Computed values

When a neutral tin-on-hafnium antisite in hexagonal HfPdSn (space group #186) (36-atom supercell) is calculated with r²SCAN+SOC, the density of states within about 0.4 eV of the Fermi energy is 0.262 states/eV per atom.
When a neutral palladium-on-tantalum antisite in hexagonal HfTaPd6 (space group #194) (48-atom supercell) is calculated with HSE06, the density of states within about 0.4 eV of the Fermi energy is 0.196 states/eV per atom.
When orthorhombic TiMo2Ge6 (space group #21) is calculated with r²SCAN-L (remark: doubtful: it includes the strain energy of another functional's geometry), the E_f is -0.12 eV atom⁻¹.
We ran vdW-DF3-opt1 on monoclinic Ni3Bi2Te2 (space group #12) and found that its density of states within about 0.2 eV of the Fermi energy is 0.618 states/eV per atom.